Calculations on wurtzite GaN doped with Zr (18.8% of cation sites), charge-compensated by cation vacancies (6.25% of cation sites) (no applied stress, one SQS realization with cell contents Ga36Zr9N48) with LDA (remark: not checked against measurements) yield a static permittivity perpendicular to c (at fixed strain) of 11.80 and a static permittivity along c (at fixed strain) of 17.69.

With r²SCAN, we obtain for Zn-Hf co-doped wurtzite Al0.67Sc0.33N with 2.08% Zn and 2.08% Hf on the cation sites (no applied stress, one SQS realization with cell contents Al30Sc16HfZnN48) a static permittivity perpendicular to c (at fixed strain) of 9.61 and a static permittivity along c (at fixed strain) of 13.54.

With GGA-PBEsol, we obtain for Zn-Hf co-doped wurtzite GaN with 16.7% Zn and 16.7% Hf on the cation sites ((0001) film, +2% biaxial strain, one Ga32Zn8Hf8N48 SQS) (remark: not checked against measurements) a static permittivity perpendicular to c (at fixed strain) of 12.00 and a static permittivity along c (at fixed strain) of 16.33.

With LDA, we obtain for wurtzite AlN with Mg on 16.7% of the cation sites and Si on 16.7% of the cation sites ((0001) film at 0% biaxial strain, one quasi-random Al32Mg8Si8N48 cell) (remark: not checked against measurements) a static permittivity perpendicular to c (at fixed strain) of 8.41 and a static permittivity along c (at fixed strain) of 9.78.

With r2SCAN+rVV10, we obtain for Be-Zr co-doped wurtzite GaN with 8.33% Be and 8.33% Zr on the cation sites (no applied stress, one SQS realization with cell contents Ga40Be4Zr4N48) (remark: not checked against measurements) a static permittivity perpendicular to c (at fixed strain) of 10.47 and a static permittivity along c (at fixed strain) of 12.49.

With r2SCAN+rVV10, we obtain for Sc-doped wurtzite AlN with Sc on 8.33% of cation sites (no applied stress, one SQS realization with cell contents Al44Sc4N48) a static permittivity perpendicular to c (at fixed strain) of 8.18 and a static permittivity along c (at fixed strain) of 9.98.

Calculations on B-doped wurtzite AlN with B on 16.7% of cation sites ((0001) film, -2% biaxial strain, one Al40B8N48 SQS) with r2SCAN+rVV10 (remark: not checked against measurements) yield a static permittivity perpendicular to c (at fixed strain) of 8.11 and a static permittivity along c (at fixed strain) of 12.05.

With GGA-PBEsol, we obtain for Nd-doped wurtzite AlN with Nd on 33.3% of cation sites (no applied stress, one SQS realization with cell contents Al32Nd16N48) a static permittivity perpendicular to c (at fixed strain) of 13.14 and a static permittivity along c (at fixed strain) of 15.88.

Calculations on wurtzite AlN with Mg on 16.7% of the cation sites and Ti on 16.7% of the cation sites ((0001) film at -1% biaxial strain, one quasi-random Al32Mg8Ti8N48 cell) with GGA-PBEsol (remark: not checked against measurements) yield a static permittivity perpendicular to c (at fixed strain) of 9.83 and a static permittivity along c (at fixed strain) of 12.12.

With GGA-PBEsol, we obtain for In-doped wurtzite AlN with In on 50% of cation sites (no applied stress, one SQS realization with cell contents Al24In24N48) a static permittivity perpendicular to c (at fixed strain) of 10.54 and a static permittivity along c (at fixed strain) of 12.02.

With LDA, we obtain for Mg-Si co-doped wurtzite AlN with 8.33% Mg and 8.33% Si on the cation sites ((0001) film, +1% biaxial strain, one Al40Mg4Si4N48 SQS) (remark: not checked against measurements) a static permittivity perpendicular to c (at fixed strain) of 8.44 and a static permittivity along c (at fixed strain) of 9.95.

Calculations on Y-doped wurtzite GaN with Y on 8.33% of cation sites ((0001) film, +1% biaxial strain, one Ga44Y4N48 SQS) with GGA-PBEsol (remark: not checked against measurements) yield a static permittivity perpendicular to c (at fixed strain) of 11.00 and a static permittivity along c (at fixed strain) of 12.56.

With r2SCAN+rVV10, we obtain for Dy-doped wurtzite GaN with Dy on 16.7% of cation sites (no applied stress, one SQS realization with cell contents Ga40Dy8N48) (remark: not checked against measurements) a static permittivity perpendicular to c (at fixed strain) of 10.57 and a static permittivity along c (at fixed strain) of 12.36.

Calculations on Zn-Ti co-doped wurtzite GaN with 8.33% Zn and 8.33% Ti on the cation sites ((0001) film, 0% biaxial strain, one Ga40Zn4Ti4N48 SQS) with r²SCAN (remark: not checked against measurements) yield a static permittivity perpendicular to c (at fixed strain) of 10.50 and a static permittivity along c (at fixed strain) of 12.38.

With LDA, we obtain for Ca-Zr co-doped wurtzite AlN with 25% Ca and 25% Zr on the cation sites (no applied stress, one SQS realization with cell contents Al24Ca12Zr12N48) a static permittivity perpendicular to c (at fixed strain) of 11.92 and a static permittivity along c (at fixed strain) of 18.12.

Calculations on Sr-Hf co-doped wurtzite AlN with 4.17% Sr and 4.17% Hf on the cation sites (no applied stress, one SQS realization with cell contents Al44Sr2Hf2N48) with LDA yield a static permittivity perpendicular to c (at fixed strain) of 8.74 and a static permittivity along c (at fixed strain) of 11.24.

Calculations on wurtzite Al0.67Sc0.33N with Mg on 12.5% of the cation sites and compensating vacancies on 4.17% of the N sites (stress-free, one quasi-random Al26Sc16Mg6N46 cell) with HSE yield a static permittivity perpendicular to c (at fixed strain) of 9.56 and a static permittivity along c (at fixed strain) of 14.58.

Calculations on Zn-Zr co-doped wurtzite GaN with 8.33% Zn and 8.33% Zr on the cation sites ((0001) film, -2% biaxial strain, one Ga40Zn4Zr4N48 SQS) with GGA-PBEsol (remark: not checked against measurements) yield a static permittivity perpendicular to c (at fixed strain) of 10.60 and a static permittivity along c (at fixed strain) of 12.83.

With LDA, we obtain for B-doped wurtzite Al0.67Sc0.33N with B on 8.33% of cation sites ((0001) film, +1% biaxial strain, one Al28Sc16B4N48 SQS) (remark: not checked against measurements) a static permittivity perpendicular to c (at fixed strain) of 10.65 and a static permittivity along c (at fixed strain) of 18.65.

Calculations on Be-doped wurtzite ZnO with Be on 8.33% of cation sites ((0001) film, -1% biaxial strain, one Zn44Be4O48 SQS) with LDA (remark: not checked against measurements) yield a static permittivity perpendicular to c (at fixed strain) of 8.89 and a static permittivity along c (at fixed strain) of 9.61.

Calculations on w-AlN:Y with Y at 16.7% of cation sites, filling adjacent (0001) cation layers successively (supercell of Al40Y8N48, σ_ij = 0 for all components) with LDA yield a static permittivity perpendicular to c (at fixed strain) of 9.94 and a static permittivity along c (at fixed strain) of 10.57.

Calculations on Lu-doped wurtzite Al0.83Sc0.17N with Lu on 12.5% of cation sites (no applied stress, one SQS realization with cell contents Al34Sc8Lu6N48) with LDA yield a static permittivity perpendicular to c (at fixed strain) of 9.54 and a static permittivity along c (at fixed strain) of 12.96.

With LDA, we obtain for wurtzite AlN:Mg,Zr (25 cation% Mg, 25 cation% Zr, substituted as whole cation columns along c) (supercell of Al24Mg12Zr12N48, σ_ij = 0 for all components) a static permittivity perpendicular to c (at fixed strain) of 10.14 and a static permittivity along c (at fixed strain) of 17.84.

With r2SCAN+rVV10, we obtain for Y-doped wurtzite Al0.75Sc0.25N with Y on 16.7% of cation sites (no applied stress, one SQS realization with cell contents Al28Sc12Y8N48) a static permittivity perpendicular to c (at fixed strain) of 10.32 and a static permittivity along c (at fixed strain) of 14.37.